DFT results

According to r²SCAN-D4//ωB97X-D3(BJ), the gas-phase ligand-exchange reaction NiCl₂ + Si₂H₆ → NiHCl + SiH₃SiH₂Cl (remark: not checked against measurements) has a reaction enthalpy at 298 K of 73.3 kJ/mol.
At the r²SCAN+rVV10 level, substitutional H on the Se site in a freestanding pentagonal PdSe₂ monolayer (remark: such values missed their lab check) shows a transition level above valence band (+1/0) of 0.47 eV, a transition level below conduction band (+1/0) of 1.14 eV, a transition level relative to the vacuum level (+1/0) of -5.15 eV, a transition level above valence band (0/-1) of 0.84 eV, a transition level below conduction band (0/-1) of 0.77 eV and a transition level relative to the vacuum level (0/-1) of -4.77 eV.
According to DFT (r2SCAN), an In atom (bonded to 5 O and 1 H; to 5 O without the defect; 2.03 Å from the defect) at interstitial H (charge -1; as H on metal; nearest metals Ga at 1.8 Å, In at 2.0 Å, Zn at 2.5 Å, In at 3.1 Å and Ga at 3.2 Å) in amorphous In-Ga-Zn oxide (In:Ga:Zn = 2:1:1) (remark: such values missed their lab check, which had only other elements; a learned potential made the glass; usually not the lowest form at this charge) has a quadrupole coupling C_Q of ¹¹⁵In of 106 MHz and a field-gradient asymmetry η of 0.73.
At the optB88-vdW//rev-vdW-DF2 level, the reaction Ti(N(CH3)2)Cl2* → Ti(N(CH3)2)Cl* + Cl* on Si-terminated C54-TiSi2(111) (remark: this method puts whole depositions too far uphill) shows a reaction energy (each species adsorbed separately) of 0.36 eV.
At the optB88-vdW//rev-vdW-DF2 level, the surface reaction RhCl(PF₃)₂(ads) → RhCl(PF₃)(ads) + PF₃(ads) on NH-covered Rh(111) (3.8 NH per nm²) (slab area 1.57 × 10⁻¹⁴ cm² per cell) (remark: the same calculation in rev-vdW-DF2 missed its lab check on clean surfaces' barriers) shows an energy of the transition state relative to the gas-phase reactant of -3.16 eV and an energy of the transition state less that on the clean surface, both relative to the gas of 0.10 eV.
According to rev-vdW-DF2, the As adatom on freestanding monolayer buckled arsenene (remark: depends on the cell's size; not checked against measurements) has a binding energy of the free neutral atom to the sheet (positive if bound) of 1.69 eV.
At the transition-state theory on optB88-vdW//r²SCAN+rVV10 level, the reaction [C5H7O2]* + Hf(NMe2)4 → NMe2* + [C5H7O2]Hf(NMe2)3* (Hf(NMe2)4 = tetrakis(dimethylamido)hafnium) at a full inhibitor layer of acetylacetone (enol) (bound by Hacac + OH* → C5H7O2* + H2O; 2.0 per nm²), less one molecule per cell, on a-TiO₂ (4.1 OH/nm²) (1.46 nm² surface unit cell, gas-phase pressure of 10 Pa) (remark: not checked against measurements; from a constrained structure, not a true saddle; one patch of a glass that a learned potential made; with estimated vibrations) shows a log10 of the rate constant of the reaction from the adsorbed state in s⁻¹ (250 °C) of -0.3.
According to PBEsol on HSE06 geometries, the Ge–vacancy complex (Ge_Ga–V_Ga) in monoclinic gallium sesquioxide (charge -1, spin 1/2, on the Ga site with 4 O at a mean 1.84 Å and the Ga site with 4 O at a mean 1.84 Å, about Cs symmetry, nucleus: Ge with 6 O at 1.84 to 1.95 Å, part of the defect, 3.82 Å from the atom with the most spin) (remark: this charge is never the stable one; the isotropic part lacks core polarization) has an isotropic ⁷³Ge hyperfine coupling a of 1.72 MHz and an axial ⁷³Ge hyperfine coupling b (A∥ = a + 2b) of -0.05 MHz.
According to DD-RSH-CAM, As incorporated on the Zr sublattice (As_Zr) in ZrO₂ (zirconium(IV) oxide) (space group Pca2₁, No. 29) (remark: this method missed its lab check) has a transition level above valence band (+1/-1) of 3.24 eV and a transition level below conduction band (+1/-1) of 3.23 eV.
At the r²SCAN-D4/SMD//B3LYP-D4 level, the aqueous cleavage of the Si-O bond of Si(OSi(OH)3)(OH)2-OSi(OH)3 (a cluster model of SiO2) by HF (3 further explicit waters, etchant at 1 mol/L, associative path) (remark: this method missed its lab check; the change with temperature is unreliable) shows a log10 of the Eyring rate per bond in s⁻¹ (80 °C, 1 mol/L of etchant) of 4.9.
According to r²SCAN + T-matrix and Boltzmann transport, Fe incorporated on the Zn sublattice (Fe_Zn) in ZnInGaO₄ (IGZO) (space group R3m, No. 160) (ordered cell, q = +2, 4 unpaired spins, no phonon-electron scattering, n_def = 1e20 cm⁻³, isotropic average) (remark: this method missed its lab check on dopants that give free carriers; the defect's scattering is probably a little low; leaves out scattering by the defect's spin or reorientation; the real, disordered material conducts heat much less well) has a lattice thermal conductivity at 200 K of 33.8 W/(m K), a lattice thermal conductivity at 400 K of 15.2 W/(m K) and a lattice thermal conductivity at 600 K of 9.92 W/(m K).
At the PBEsol Born charges level, the cell's unreacted Si-H bonds (8, held in place) around the step Cl* + H* → HCl(g) (at two bonded surface atoms (Si-Cl and Si-H)) on otherwise H-passivated (110) surface of Si (computational cell 1.3 nm² in area) (remark: not checked against measurements; rough, from few k-points) shows a summed infrared intensity of their stretches (before the step, field normal to the surface) of 54 km/mol.
At the hybrid DFT (HSE06) level, a regular Si-Si bond with added NH near the interface of SiO2 on Si(001) (model 2) (1.9 Å on the silicon side of interface no. 1) (remark: one site in one model; shallow levels aren't counted; a lower structure may be missing) shows a stable charge across the gap of Si of 0.00 e.
According to DFT (r2SCAN), an O atom (bonded to 1 In and 2 Zn; to 2 In and 2 Zn without the defect; 3.34 Å from the defect) at an O vacancy (charge +2; the missing O was bonded to 3 In; nearest metals In at 2.2 Å, In at 2.4 Å, In at 2.6 Å, In at 3.2 Å and Zn at 3.3 Å) in amorphous oxide of In and Zn in the atomic ratio 2:1 (remark: not checked against measurements; a learned potential made the glass; without the cell's charged background, about 0.2 eV higher per unit of positive charge; with the core hole its sign may differ) has an initial-state O 1s binding-energy shift (relative to its element's mean in the defect-free film) of 0.10 eV and an initial-state O 1s binding-energy shift (relative to the same atom without the defect) of 0.20 eV.
At the DFT (LDA) level, polar orthorhombic (Pca21) ZrO₂ with Si on 6.25% of the cation sites ((111) film, ε_xx = ε_yy = -1%, single SQS cell (Zr₃₀Si₂O₆₄)) (remark: not checked against measurements) shows a lattice constant a of 5.228 Å, a lattice constant b of 4.968 Å and a lattice constant c of 4.984 Å.
According to DFT (r2SCAN), silicon dangling bond with two Si neighbors and one O neighbor, near the interface between Si(001) and Al₂O₃ (0.6 Å into the Si from interface 1, the upper (001) face of Si against Al2O3, total charge 0, reaction: Si-H + H′2 → Si-H′ + HH′) (remark: one path at one site in one model; the same calculation in HSE06 missed its lab check) has a forward barrier of 2.09 eV, a reverse barrier of 2.09 eV and a reaction energy (final less initial state) of 0.00 eV.
At the rev-vdW-DF2 level, CH₂C(CH₂)NC(CH₃)NCCH₂ on Ni-terminated δ-Ni₂Si(100), indexed with b < a < c shows a shortest bond from adsorbate C to surface Ni of 1.91 Å, a shortest bond from adsorbate N to surface Si of 1.87 Å, a shortest bond from adsorbate N to surface Ni of 1.94 Å, a longest C-C bond length within the adsorbate of 1.50 Å and a longest C-N bond length within the adsorbate of 1.43 Å.
At the ωB97M-V//ωB97X-D3(BJ) level, gaseous Pt(CO)4 (name: tetracarbonylplatinum) (remark: not checked against measurements) shows a vertical ionization energy of 9.14 eV, an adiabatic electron affinity (the anion is in loosely held pieces) of 0.63 eV and an anion vertical detachment energy (the anion is in loosely held pieces) of 1.32 eV.
At the rev-vdW-DF2 level, the reaction CHNH* → CH* + NH* on Al-terminated Al3Ti(110) (remark: not checked against measurements) shows a reaction energy (each species adsorbed separately) of -1.11 eV.
According to r²SCAN + spin-orbit coupling, cementite-type PPd₃ (at the r2SCAN equilibrium geometry, lattice constants ordered c < a < b) has a mean Fermi velocity of 5.00 ×10⁵ m/s.
According to HSE06 ΔSCF on r²SCAN+rVV10 geometries, an O atom (in C4H10AlO4; bonded to 2 O) of the adsorbed product of the step O-AlMe(OiPr)* + O3 → O-AlMe(OCMe2-OOOH)* (earlier: AlMe2(OiPr) monomer binds at O-H and loses Me as CH4) on SiO₂(101) (α-cristobalite, single SiOH: 4.9 nm⁻²) (θ = 0.61 nm⁻²) (remark: not checked against measurements; the product may have lower forms; less sure, as electrons probably drifted into a level that the hole pulls down) has a core-level O 1s binding-energy shift (relative to O bonded to 2 O in gaseous O3) of -7.10 eV.
At the binary-encounter-Bethe (BEB) theory on Hartree-Fock orbitals with an ωB97M-V threshold level, gaseous InMe3(PMe3) (name: trimethyl(trimethylphosphine)indium) (remark: not checked against measurements) shows a total electron-impact ionization cross section at 10 eV of 0.814 Å², a total electron-impact ionization cross section at 12 eV of 1.97 Å², a total electron-impact ionization cross section at 15 eV of 4.25 Å², a total electron-impact ionization cross section at 20 eV of 9.91 Å², a total electron-impact ionization cross section at 30 eV of 18.0 Å² and a total electron-impact ionization cross section at 50 eV of 24.6 Å².
At the ωB97X-D3(BJ) level, the transition state of the gas-phase abstraction SiH2I2 + SiH3 → SiH2I + SiH3I (doublet path) shows a Si-I distance (breaking bond) of 2.84 Å, a Si-I Mayer bond order (breaking bond) of 0.47, a Si-I distance (forming bond) of 2.80 Å and a Si-I Mayer bond order (forming bond) of 0.55.
According to DD-RSH-CAM, Li incorporated on the C sublattice (Li_C) in 3C-carborundum (remark: a charge may not be stable) has an emission width at 300 K (hole capture at charge +2) of 0.41 eV.
At the HISS level, a Si dangling bond (backed by two Ge and one Si) with Al in place of the Si near the interface of HfO2/SiO2 on Si0.75Ge0.25(001) strained to Si (Si₀.₇₅Ge₀.₂₅ side of interface 4, the lower (001) face of Si₀.₇₅Ge₀.₂₅ against SiO₂, 0.6 Å in) (remark: one site in one model; the defect moves or rebonds away from this site; the same calculation in HSE06 missed its lab check) shows a transition level above valence band of Si0.75Ge0.25 (0/-2) of 0.58 eV.
At the hybrid DFT (HSE06) level, one H adatom on unsupported puckered single-layer SnSe (remark: not checked against measurements) shows a binding energy of the free neutral atom to the sheet (positive if bound) of 0.97 eV.
At the B2GP-PLYP-D3(BJ)//ωB97X-D3(BJ) level, gaseous In(OAc)2 (name: bis(acetato)indium) (remark: not checked against measurements) shows a vertical ionization energy of 8.14 eV, an adiabatic ionization energy of 6.92 eV, a vertical electron affinity of 1.83 eV, an adiabatic electron affinity of 2.68 eV and an anion vertical detachment energy of 3.43 eV.
According to PBEsol with a finer k-mesh on r²SCAN+rVV10 geometries, a ferroelectric Pca2_1 Hf₀.₅Zr₀.₅O₂(001) film sandwiched between Mo(110) electrodes under short-circuit conditions (8 cation planes thick, ordered alloy, bcc Mo strained to fit the film, abrupt single-domain model, polarization counted from cubic fluorite, with Ti in place of all the outermost cations at its top interface, at the top electrode) (remark: the same calculation in r2SCAN+rVV10 missed its lab check; includes any change in the interface's bonding) has a change in the electron barrier on polarization switching (pointing away from the electrode minus toward it) of -0.63 eV.
According to DFT-PBEsol, a single Cu adatom on two layers of pseudomorphic Co on Cu(100) (remark: the same calculation in r2SCAN+rVV10 missed its lab check on metal adatoms; the added element's arrangement is assumed) has an adsorption energy from the free atom (negative if bound) of -3.593 eV.
At the PBEsol on r²SCAN+rVV10 geometries level, Al substituting for Hf at the 180° domain wall on (010) in ferroelectric orthorhombic (Pca2_1) HfO₂ (with the tetragonal pattern reversed and the polar layers in register, which is locally Pbca, at -2% biaxial strain across the polar axis, charge -1, defect at (0, 0, 0) of the non-polar parent's cell, one defect per 52 Å² of wall) (remark: not checked against measurements; uncorrected for its images' field, which can attract the wall) shows a binding energy to the wall (positive if they attract) of 0.018 eV and a size of its energy difference between the two domains of 0.000 eV.
At the LC-ωPBE-D3(BJ)/SMD//B3LYP-D4 level, Ge–Sn bond oxidation in Ge(OH)₃-SnH₃ (GeSn model cluster) by aqueous HO₂⁻ (3 extra explicit H2O, [etchant] = 1 M, multistep oxidation pathway) (remark: this method missed its lab check; the change with temperature is unreliable) shows a log10 of the Eyring rate per bond in s⁻¹ (80 °C, 1 mol/L of etchant) of -1.4.
At the PBE0-D3(BJ)//ωB97X-D3(BJ) level, the reaction C₂H₅(g) + e⁻ → CH₃(g) + CH₂⁻(g) (parent molecule: ethyl radical) (remark: not checked against measurements) shows a thermochemical threshold energy at 0 K of 3.71 eV.